Calculated properties

step H2* + F* → HF* + H* on Ir(211) with a preadsorbed F coverage of 14.6 nm⁻², lateral cell area: 1.09 nm² by optB88-vdW//rev-vdW-DF2 (remark: the same calculation in rev-vdW-DF2 missed its lab check on clean surfaces' barriers; the layer rearranges into a higher form than its reference, and a lower one may exist; the layer has a lower arrangement that the search missed; a lower minimum lies just before the saddle) -> activation energy relative to the separately adsorbed reactants 0.11 eV
reaction TiCpCl3* + SiI3* → TiCpCl2* + SiClI3* on Si-terminated C49-TiSi2(021) (axes a < c < b) by r2SCAN+rVV10//rev-vdW-DF2 (remark: the same calculation in rev-vdW-DF2 missed its lab check; an adsorbed state has a lower form, perhaps behind a barrier; the surface itself rearranges; an adsorbate has partly split; only an estimate, as no saddle converged; further bonds break past the saddle) -> activation energy relative to the separately adsorbed reactants 0.71 eV
reaction Ni(CH2CHCH2)(Cp)* + H* → Ni(Cp)* + CH3CHCH2* on Si-terminated NiSi2(111) precovered with 5.2 H per nm², lateral cell area: 1.15 nm² by optB88-vdW//rev-vdW-DF2 (remark: the same calculation in rev-vdW-DF2 missed its lab check on clean surfaces' barriers; the barrier may be too high, as the path starts above the reactants' lowest state; a lower path, on which other bonds change too, may exist; the path may rise further; only an estimate, as no saddle converged) -> activation energy relative to the separately adsorbed reactants 1.80 eV
Rh(hfac)(ads) + H(ads) → Rh(ads) + Hhfac(ads) on Rh(100), Hhfac: hexafluoroacetylacetone (enol), hfac: hexafluoroacetylacetonate by RPBE//rev-vdW-DF2 (remark: a bond is so stretched that an adsorbate may be little more than its pieces) -> activation energy relative to the separately adsorbed reactants 1.18 eV